Simulation summary

CaMg2Bi2 (space group No. 164), +1% (0001) biaxial strain
functional: DFT-PBEsol
average electron effective mass: 0.04 m0

H2PbCo2As2O10 (space group C2/m)
functional: DFT-PBE
average electron effective mass: 1.15 m0

pyrite-type PtP2 (space group Pa-3)
functional: DFT-r2SCAN
average electron effective mass: 0.23 m0

HgMg4Te5 (space group I-4)
functional: vdW-DF-cx
average electron effective mass: 0.17 m0

Lu4Ti3O12 (space group No. 148), biaxially strained by -3% in the (0001) plane, cell otherwise fixed
functional: DFT-r2SCAN
remark: doubtful
average electron effective mass: 1.62 m0

TiGe3O8 (space group Immm)
functional: DFT-PBE
remark: doubtful
average electron effective mass: 1.15 m0

nitratine (sodium nitrate) (space group No. 167), [11-20] axis strained uniaxially by +1%
functional: DFT-PBE
average electron effective mass: 2.42 m0

wurtzite boron nitride, [1-100] axis strained uniaxially by -1.2%
functional: DFT (LDA)
average electron effective mass: 0.41 m0

tellurium dichloride (space group No. 136)
functional: DFT (LDA)
average electron effective mass: 0.57 m0

niobium(V) oxide (space group No. 55), biaxially strained by +1.5% in the (010) plane, cell otherwise fixed
functional: DFT-PBE
average electron effective mass: 0.94 m0
measured: unstrained Nb2O5 (phase not stated): electron mass 3 m_e (density-of-states)

tantala (space group No. 25)
functional: DFT-PBEsol
average electron effective mass: 0.57 m0

CaAsO3 (space group No. 225)
functional: DFT-PBEsol
average electron effective mass: 0.24 m0

Li2TaNbO6 (space group R-3)
functional: DFT-PBE
average electron effective mass: 0.60 m0

Al6P5As (space group No. 21)
functional: SCAN
average electron effective mass: 0.32 m0

chalcopyrite LGSe
functional: DFT-PBE
average electron effective mass: 0.24 m0

Ge8SSe7 (space group No. 6)
functional: LDA+SOC
average electron effective mass: 0.22 m0

InScO3 (space group No. 156), biaxially strained by +2.4% in the (11-20) plane, cell otherwise fixed
functional: DFT-PBEsol
average electron effective mass: 0.32 m0

BaK2S2 (space group No. 164)
functional: DFT-PBEsol
average electron effective mass: 0.32 m0

Ga3AlP3As (space group R3m), -4.5% biaxial strain in the (11-20) plane, other dimensions held
functional: DFT-PBEsol
average electron effective mass: 0.34 m0

Ga2Te2ClI, ultrathin sheet, isotropic in-plane strain of +1.5%
functional: PW91
remark: doubtful: the k-points may have missed a band edge, or a crossing of bands
average electron effective mass: 0.25 m0

cubic LAO (space group No. 221), -0.5% (001) biaxial strain
functional: PBE+D3(BJ)
average electron effective mass: 0.55 m0

α-quartz silicon dioxide, uniaxial strain ∥ [11-20]: +2%, transverse dimensions constant
functional: DFT-PBEsol
average electron effective mass: 0.50 m0
measured: SiO2 (amorphous): electron mass 0.5 m_e (film, tunnelling effective mass, thermally grown thin oxide, Fowler-Nordheim tunnelling)

CdPtCl6 (space group No. 166)
functional: PBE+D3(BJ)
remark: doubtful
average electron effective mass: 0.46 m0

Na3HF2 (space group No. 12)
functional: DFT-PBE
average electron effective mass: 1.02 m0

InGaN2 (space group No. 156), -1.2% (0001) biaxial strain
functional: DFT-PBEsol
remark: doubtful: the gap is so narrow that the bands may be inverted
average electron effective mass: 0.05 m0

Na6O2BrI (space group No. 123), +1% (100) biaxial strain
functional: DFT-PBE
average electron effective mass: 0.29 m0

ScInAl2N4 (space group No. 10)
functional: DFT-PBEsol
remark: doubtful
average electron effective mass: 0.55 m0

cadmium zirconate (space group No. 161), biaxially strained by +1% in the (10-10) plane, cell otherwise fixed
functional: AM05
average electron effective mass: 0.41 m0

SnBiSbTe4, ultrathin sheet
functional: DFT-PBEsol
average electron effective mass: 0.10 m0

SrCa4S5 (space group R-3m)
functional: DFT-PBEsol
average electron effective mass: 0.40 m0

ScInGaN3 (space group No. 107)
functional: DFT-PBE
average electron effective mass: 0.12 m0

β-tin(II) sulfide (space group No. 63)
functional: revPBE
average electron effective mass: 0.21 m0
measured: SnS (orthorhombic, Pnma): electron mass 0.45 m_e (density-of-states)